Simulation summary

- GaCdSbTe (space group R3m): DFT (PBEsol) formation energy from the elements -0.21 eV atom⁻¹
- ordered In0.25Ga0.5Al0.25Sb0.25As0.75 (space group Amm2): PET-MAD-S 1.6 (machine-learned potential) formation energy from the elements -0.36 eV atom⁻¹